Calculated properties

the gas-phase protolysis NbF5 + PH3 → Nb(PH2)F4 + HF | transition-state theory with Eckart tunneling on PBE0-D3(BJ)//ωB97X-D3(BJ) (remark: the same calculation in ωB97M-V missed its lab check on rates) | log10 of the rate constant in cm³ molecule⁻¹ s⁻¹ (100 °C, high-pressure limit) -28.7 | log10 of the rate constant in cm³ molecule⁻¹ s⁻¹ (200 °C, high-pressure limit) -25.4 | log10 of the rate constant in cm³ molecule⁻¹ s⁻¹ (300 °C, high-pressure limit) -23.2 | log10 of the rate constant in cm³ molecule⁻¹ s⁻¹ (400 °C, high-pressure limit) -21.6
HfSiO4 (I41/amd), La on Hf's site next to Si on Hf's site, in its lowest form at each charge | DFT-HSE06 (remark: the supercell may bias an open shell's anisotropy; it may have changed its form; not checked against measurements) | change in formation energy at -2% biaxial strain in the (001) plane (charge -2, Fermi level at the valence band top) 719 meV
amorphous indium zinc oxide with an atomic In:Zn ratio of 1:5, O atom (neighbours Zn at 1.97 Å (which has 4 O), Zn at 2.01 Å (5 O), Zn at 2.01 Å (4 O), In at 2.21 Å (5 O)), pristine structure from quench run 4 | LAK ΔSCF on r2SCAN geometries (remark: not checked against measurements; a learned potential made the glass) | core-level O 1s binding-energy shift (relative to its element's mean in the defect-free film) -0.01 eV
gaseous YHCp2 | ωB97X-D3(BJ) | dipole moment 2.44 D
adsorbate-free Ir(111), band of the umbrella of CH3 bonded to Al and Ir (one mode per cell) at the reacting site before the step Cl* + AlMe2* → AlMe2Cl (earlier: AlMe2Cl monomer dissociates at its bond to Cl), computational cell 1.0 nm² in area | r2SCAN+rVV10 (remark: such values missed their lab check in r2SCAN+rVV10) | harmonic wavenumber 1241 cm-1 | harmonic wavenumber with D in place of H 936 cm-1
hydrogen-passivated Si0.5Ge0.5(100)-2×1 surface with a single H bonded to every dimer atom, etch step (*Ge)(*Si)(*SiH)GeH + HF(g) → (*Ge)(*Si)GeHF + *SiH2 (HF breaking the Ge-Si dimer bond), Ge site, starting neighbours H 1.54 Å, Si 2.40 Å, Si 2.46 Å, Ge 2.44 Å, the 2.46 Å bond breaks, 1.22 nm² surface cell | r2SCAN+rVV10 (remark: its k-points omit Γ, so the gap may be too wide; one random arrangement of the alloy) | highest occupied level of the slab (before the step, relative to vacuum) -5.06 eV | lowest unoccupied level of the slab (before the step, relative to vacuum) -3.38 eV
(0001)-oriented hexagonal La2O3 with a hydroxylated surface carrying 10.0 OH sites per nm², C atom (in CH3AlCl; bonded to 3 H and Al) of the adsorbed product of the step O-H* + AlMe2Cl → O-AlMeCl* + CH4, areal coverage of 0.83 per square nanometer | r2SCAN ΔSCF on r2SCAN+rVV10 geometries (remark: not checked against measurements; one of several forms of this termination; the surface is metastable, as it has a lower form; the product may have lower forms; a little less sure, as it converged slowly) | core-level C 1s binding-energy shift (relative to C bonded to 3 H and Al in gaseous AlMe2Cl) -2.36 eV | final-state (screening) part of the C 1s shift (relative to C bonded to 3 H and Al in gaseous AlMe2Cl) -1.00 eV
a free-standing (0001) film of 7 cation layers cut from wurtzite (P63mc) ZnO, 2×2 cell, with 2 × (OH⁻ added on the positive face and H⁺ added on the negative face), doped with 1 Ca for Zn per 36 Å² cell, dopants in the outermost cation layer at the polarization's negative face | one-shot HSE06 on r2SCAN+rVV10 orbitals and geometries (remark: not checked against measurements; sensitive to the arrangement of H; the k-mesh can miss a band edge) | ionisation energy (polarization's positive face) 5.31 eV | ionisation energy (polarization's negative face) 5.69 eV | electron affinity (polarization's positive face) 2.70 eV | electron affinity (polarization's negative face) 3.08 eV | calculated band gap (counting any surface states) 2.61 eV
Pca2₁ HfO2 with Y on 3.12% and P on 3.12% of the cation sites, stress-free, Hf30YPO64 SQS supercell, one configuration | r2SCAN+rVV10 (remark: not checked against measurements) | Hill bulk modulus 211 GPa | Hill shear modulus 107 GPa
Mn diffusion along the symmetric tilt grain boundary of hcp Ru with boundary plane (11-24) and tilt axis [1-100] | DFT-r2SCAN (remark: this method missed its lab check) | migration barrier of the pair of substitutional Mn and a vacancy on Ru sites (along [1-100]) 1.83 eV | migration barrier of the pair of substitutional Mn and a vacancy on Ru sites (along [22-4-3]) 1.79 eV | migration barrier of the Mn interstitial or interstitialcy (along [1-100]) 1.97 eV | migration barrier of the Mn interstitial or interstitialcy (along [22-4-3]) 1.77 eV
α-cristobalite SiO2(101) with 4.9 single silanols per nm², etch step (*NH)SiF2(CH3) + HF(g) + H2O(g) → *NH2 + H2O(g) + SiF3(CH3)(g) (HF breaking the last Si-N back bond, with H2O as the proton's relay), 1.63 nm² cell | HSE06-D3(BJ)//r2SCAN+rVV10 with a CCSD(T) cluster correction (remark: r2SCAN+rVV10 missed its lab check on barriers) | activation barrier (from the adsorbed state) 0.78 eV | transition-state energy (relative to the separated reactants) -0.43 eV | reverse barrier (from the adsorbed products) 0.85 eV | overall barrier (largest rise from any state to a later one, desorption included) 0.80 eV
am-Ga2O3, Ga atom (bonded to 4 O; 3.93 Å from the defect) at interstitial H (charge -1; as a hydroxyl; nearest metals Ga at 2.5 Å, Ga at 2.6 Å, Ga at 2.9 Å, Ga at 3.2 Å and Ga at 3.2 Å) | DFT-r2SCAN (remark: not checked against measurements; a learned potential made the glass; it may ionize in a larger cell; metals trap two of the electrons; without the cell's charged background, about 0.2 eV higher per unit of positive charge; with the core hole its sign may differ) | initial-state Ga 1s binding-energy shift (relative to its element's mean in the defect-free film) -0.08 eV | initial-state Ga 1s binding-energy shift (relative to the same atom without the defect) 0.05 eV
SiHCl3* scission to SiHCl2* + Cl* on Si-terminated IrSi (011) (axis convention b < a < c) precovered by 19.1 Ir nm⁻², slab area 1.57 × 10⁻¹⁴ cm² per cell | optB88-vdW//rev-vdW-DF2 (remark: the same calculation in rev-vdW-DF2 missed its lab check on clean surfaces' barriers; the surface itself rearranges; the saddle is mainly another motion than the bond's breaking) | energy of the transition state relative to the gas-phase reactant -0.46 eV
Si on the Ti site at the (113) twin boundary in C54 TiSi2, substituting for Ti 0.5 Å from the boundary plane, one antisite atom per 0.72 nm², with a the shortest axis and c the longest | DFT-r2SCAN (remark: not checked against measurements) | segregation energy from a substitutional site in bulk TiSi2 (negative if bound) -1.07 eV
Rh(CH2CHCH2)(CO)2* → Rh(CH2CCH2)(CO)2* + H* on Si-terminated RhSi(011) (MnP type, b < a < c) with 7.6 Cl nm⁻² preadsorbed, slab area 1.58 × 10⁻¹⁴ cm² per cell | harmonic transition-state theory on RPBE//rev-vdW-DF2 (remark: the layer rearranges into a higher form than its reference, and a lower one may exist; the barrier may be too low, as DFT didn't follow the whole path; may be too fast, as any rise to the separated fragments isn't counted) | log10 of the reaction probability per collision from the gas (300 °C, if the layer doesn't block it) -30.1
hexagonal boron nitride, vacancy–silicon complex (v_N–Si_B), at the measured lattice, charge -1, spin 1/2, about C2 symmetry, nucleus: B with 3 N at 1.42 to 1.44 Å, 2.68 Å from the atom with the most spin, mean of 2 alike | DFT-HSE06 (remark: in a test radical the isotropic part was over 25% off the all-electron value) | principal ¹¹B hyperfine value (smallest in size) -0.21 MHz | principal ¹¹B hyperfine value (middle in size) 1.25 MHz | principal ¹¹B hyperfine value (largest in size) 3.61 MHz | core-polarization part of the isotropic ¹¹B hyperfine coupling -1.73 MHz